First-principles data

cubic O$_3$Y$_2$ [Ia$\bar{3}$, No. 206], Vac$_{O}$–Hf$_{Y}$, energetically preferred configuration in each charge state by HSEsol (remark: not checked against measurements) => relaxation volume at charge -1, Fermi level at the top of the valence band -0.3 Å3, relaxation volume for q = -1, E$_F$ at the CBM -4.6 Å3, lowest (most negative or least positive) strain derivative of the formation energy among defect orientations, (001) biaxial tension, charge state -1, Fermi level at the valence band maximum -6 meV/%, largest (most positive) strain derivative of the formation energy among defect orientations, (001) biaxial tension, charge state -1, Fermi level at the valence band maximum 13 meV/%, strain derivative of the defect formation energy for uniaxial stress along [110] (tensile strain positive), charge state -1, E$_F$ at the VBM, minimum over defect orientations -30 meV/%, maximum strain derivative of the defect formation energy over orientations, uniaxial tension along [110], charge state -1, Fermi level at the VBM 40 meV/%
rhombohedral perovskite AlLaO$_3$, Vac$_{O}$–Ca$_{La}$, energetically preferred configuration in each charge state by DFT-r2SCAN (remark: rough, as the host's stress is far from linear; not checked against measurements) => relaxation volume of the defect with charge 0 -3.3 Å3
HfZrO4 [Pc], Sr on Hf's site next to a vacancy of O, an ordered alloy, in its lowest form at each charge by DFT-HSE06 (remark: not checked against measurements) => relaxation volume at charge -2, Fermi level at the top of the valence band 11.1 Å3, relaxation volume for q = -2, E$_F$ at the CBM 7.6 Å3, ∂E^f/∂ε$_{biax}$, (001) plane, tensile ε > 0, q = -2, E$_F$ = VBM -176 meV/%, formation energy change per unit tensile strain under [100] uniaxial stress, q = -2, E$_F$ at the valence band maximum -13 meV/%
rutile GeO2 [P42/mnm], Cl on O's site next to a vacancy of O, in the lowest form on its migration path by DFT-PBEsol (remark: not checked against measurements) => relaxation volume at charge +1, Fermi level at the top of the valence band 6.3 Å3, relaxation volume for q = +1, E$_F$ at the CBM 14.5 Å3
magnesium oxide MgO [Fm$\bar{3}$m, No. 225], Vac$_{Mg}$–Al$_{Mg}$, energetically preferred configuration in each charge state by DD-r2SCAN (remark: not checked against measurements) => relaxation volume at charge +1, Fermi level at the top of the valence band -1.6 Å3, relaxation volume for q = +1, E$_F$ at the CBM 8.8 Å3
β-Ga$_2$O$_3$ [C2/m, No. 12], Cd$_{Ga}$, energetically preferred configuration in each charge state by DFT-r2SCAN (remark: not checked against measurements) => relaxation volume of the defect with charge 0 9.8 Å3
zinc-blende GaP, Zn$_{Ga}$–Cd$_{Ga}$, energetically preferred configuration in each charge state by DFT-HSE06 (remark: the pair may not be bound; not checked against measurements) => relaxation volume at charge -2, Fermi level at the top of the valence band 9.1 Å3, relaxation volume for q = -2, E$_F$ at the CBM 15.6 Å3, lowest (most negative or least positive) strain derivative of the formation energy among defect orientations, (001) biaxial tension, charge state -2, Fermi level at the valence band maximum -60 meV/%, largest (most positive) strain derivative of the formation energy among defect orientations, (001) biaxial tension, charge state -2, Fermi level at the valence band maximum -52 meV/%, strain derivative of the defect formation energy for uniaxial stress along [110] (tensile strain positive), charge state -2, E$_F$ at the VBM, minimum over defect orientations -29 meV/%, maximum strain derivative of the defect formation energy over orientations, uniaxial tension along [110], charge state -2, Fermi level at the VBM -25 meV/%
zinc-blende CSi, Ag$_{Si}$, energetically preferred configuration in each charge state by DD-r2SCAN (remark: the spin is unsure; not checked against measurements) => relaxation volume at charge -1, Fermi level at the top of the valence band 9.3 Å3, relaxation volume for q = -1, E$_F$ at the CBM 9.6 Å3, ∂E^f/∂ε$_{biax}$, (001) plane, tensile ε > 0, q = -1, E$_F$ = VBM -183 meV/%, strain derivative of the defect formation energy for uniaxial stress along [110] (tensile strain positive), charge state -1, E$_F$ at the VBM, minimum over defect orientations -122 meV/%, maximum strain derivative of the defect formation energy over orientations, uniaxial tension along [110], charge state -1, Fermi level at the VBM -72 meV/%
diamond cubic Si [Fd-3m], Au on Si's site next to Bi on Si's site, in its lowest form at each charge by DFT-r2SCAN (remark: the spin is unsure) => relaxation volume of the defect with charge 0 18.6 Å3, minimum dE_f/dε over defect orientations for biaxial tensile strain in the (001) plane, charge state 0 -241 meV/%, maximum dE_f/dε over defect orientations for biaxial tensile strain in the (001) plane, charge state 0 -92 meV/%, strain derivative of the defect formation energy for uniaxial stress along [110] (tensile strain positive), charge state 0, minimum over defect orientations -145 meV/%, strain derivative of the defect formation energy for uniaxial stress along [110] (tensile strain positive), charge state 0, maximum over defect orientations 1 meV/%
monoclinic HfO$_2$, Y$_{Hf}$–F$_{O}$, energetically preferred configuration in each charge state by DD-r2SCAN (remark: not checked against measurements) => relaxation volume at charge +1, Fermi level at the top of the valence band 6.1 Å3, relaxation volume for q = +1, E$_F$ at the CBM 7.3 Å3
Ge-I, Li$_{i}$–Al$_{Ge}$, energetically preferred configuration in each charge state by DD-r2SCAN => relaxation volume of the defect with charge 0 9.2 Å3, formation energy sensitivity to equibiaxial tensile strain in the (001) plane for the defect with charge 0, ∂E$_{form}$/∂ε -55 meV/%, strain derivative of the defect formation energy for uniaxial stress along [110] (tensile strain positive), charge state 0, minimum over defect orientations -32 meV/%, strain derivative of the defect formation energy for uniaxial stress along [110] (tensile strain positive), charge state 0, maximum over defect orientations -22 meV/%
Nb4N3 [I4/mmm], interstitial Cl, most stable site, Cl next to 6 Nb and 12 N by DFT-r2SCAN (remark: rough, from a coarse k-mesh) => relaxation volume ΔV$_{rel}$ 13.9 Å3
β-Si3N4 [P63/m], Mg on Si's site next to Mg on Si's site, in its lowest form at each charge by DD-r2SCAN (remark: not checked against measurements) => relaxation volume at charge -2, Fermi level at the top of the valence band 15.2 Å3, relaxation volume for q = -2, E$_F$ at the CBM 10.7 Å3, ∂E^f/∂ε$_{biax}$, (001) plane, tensile ε > 0, q = -2, E$_F$ = VBM -462 meV/%, strain derivative of the defect formation energy for uniaxial stress along [100] (tensile strain positive), charge state -2, E$_F$ at the VBM, minimum over defect orientations -194 meV/%, maximum strain derivative of the defect formation energy over orientations, uniaxial tension along [100], charge state -2, Fermi level at the VBM -94 meV/%
rutile O$_2$Sn, S$_{i}$, at the lowest point of the migration energy curve by DFT-PBEsol (remark: a rival form or path lies close; not checked against measurements) => relaxation volume at charge +2, Fermi level at the top of the valence band 16.2 Å3, relaxation volume for q = +2, E$_F$ at the CBM 33.4 Å3
A-La$_2$O$_3$, Vac$_{O}$–Y$_{La}$, energetically preferred configuration in each charge state by DFT-HSE06 (remark: not checked against measurements) => relaxation volume of the defect with charge 0 0.5 Å3, formation energy sensitivity to equibiaxial tensile strain in the (001) plane for the defect with charge 0, ∂E$_{form}$/∂ε 22 meV/%, strain derivative of the defect formation energy for uniaxial stress along [100] (tensile strain positive), charge state 0, minimum over defect orientations 2 meV/%, strain derivative of the defect formation energy for uniaxial stress along [100] (tensile strain positive), charge state 0, maximum over defect orientations 4 meV/%
CoSi2 [Fm-3m], added Sn atom, having taken the site of one Si, which it pushed off by DFT-r2SCAN => relaxation volume in a 192-site supercell 22.9 Å3, distance from the point-defect atom to the closest cobalt atom 2.41 angstrom, Q$_{Bader}$(Sn), defect atom 0.53 e